SiOCH, modeled as methylated amorphous SiO2 with 2.8 Si-CH3 and 1.4 OH per nm², reaction O-H* + MoCp2H2 → O-MoH2(C5H5)* + CpH (MoCp2H2 = bis(cyclopentadienyl)dihydridomolybdenum), 1.45 nm² cell, gas at 10 Pa; transition-state theory on r2SCAN+rVV10 (remark: this method missed its lab check on sticking probabilities; one patch of a glass that a learned potential made; the slab may have a lower form); Arrhenius parameter Ea for the rate constant from the adsorbed state at 250 °C: 1.77 eV; log10 of the forward prefactor in s⁻¹ at 250 °C, with the adsorbed state as the initial state: 11.6; common logarithm of the forward reaction rate coefficient (per second, from the adsorbed state) at 250 °C: -5.5; log10 of the reverse rate constant in s⁻¹ at 250 °C: 2.5; log10 of the reactive sticking probability at 250 °C: -15.4